Calculated properties

At the transition-state theory on r2SCAN+rVV10 level, bis(ethylcyclopentadienyl)ruthenium adsorbed on a full inhibitor layer of (dimethylamino)trimethylsilane (bound by SiMe3(NMe2) + H* → SiC3H9* + C2H7N; 2.5 per nm²), less one molecule per cell, on α-cristobalite SiO2(101) with 4.9 Q³ silanols per nm² (slab cell with a surface area of 1.63 nm²) (remark: not checked against measurements; with estimated vibrations) shows an Arrhenius E_a for molecular desorption at 250 °C of 0.74 eV, a log10(ν_des / s⁻¹) for desorption of the intact molecule at 250 °C of 18.2, a lg(k_des/s⁻¹), molecular desorption, T = 150 °C of 9.4, a lg(k_des/s⁻¹), molecular desorption, T = 250 °C of 11.1 and a lg(k_des/s⁻¹), molecular desorption, T = 350 °C of 12.3.
According to transition-state theory on r2SCAN+rVV10, MoO2Cl2 adsorbed on a full inhibitor layer of acetylacetone (enol) (bound by Hacac + NH2* → C5H7O2* + NH3; 3.4 per nm²), less one molecule per cell, on amorphous Si3N4 surface with 4.3 NH2 nm⁻² and 4.3 NH nm⁻² (slab cell with a surface area of 1.16 nm²) (remark: not checked against measurements; one patch of a glass that a learned potential made; the slab has a lower form; with estimated vibrations) has an Arrhenius E_a for molecular desorption at 400 °C of 1.02 eV, a log10(ν_des / s⁻¹) for desorption of the intact molecule at 400 °C of 18.4, a lg(k_des/s⁻¹), molecular desorption, T = 250 °C of 8.6, a lg(k_des/s⁻¹), molecular desorption, T = 400 °C of 10.8 and a lg(k_des/s⁻¹), molecular desorption, T = 550 °C of 12.2.